{"formula": "Hf₂NbAg", "sg": "P4/mmm, no. 123", "xc": "r2SCAN meta-GGA", "resistivity from phonons at 300 K (in the basal plane) [μΩ cm]": 28.52, "resistivity from phonons at 300 K (along c) [μΩ cm]": 40.65, "electron-phonon coupling constant λ": 0.682, "electrons' mean free path at 300 K [nm]": 3.273}
{"formula": "HfNi₃Zn₄", "sg": "I4/mmm, no. 139", "case": "on the lattice of HfTi3Zn4", "xc": "HSE06 hybrid DFT", "density of states within about 0.2 eV of the Fermi level [states/eV per atom]": 0.421, "spin polarisation near the Fermi level [%]": -14.66, "largest spin moment on one atom [μB]": 1.027}